With r²SCAN+rVV10, we obtain for beryllium metaphosphate (BeP2O6) (C2/c) a calculated direct gap E_g^dir of 6.89 eV.
With HSE06, we obtain for Cs2HfSe2S (Cmcm) a calculated direct gap E_g^dir of 2.52 eV.
With HSE06, we obtain for boron phosphate (BPO4) (Cc) a calculated direct gap E_g^dir of 9.16 eV, a density of 2.68 g cm⁻³ and an E_hull (compound itself excluded from the hull) of 8 meV atom⁻¹. In experiments on BPO4 (tetragonal, I-4), the density is 2.807 g/cm³ (X-ray density, hydrothermally grown).
With HSE06, we obtain for Y6Bi2Se5S7 (Pm) a calculated direct gap E_g^dir of 2.24 eV.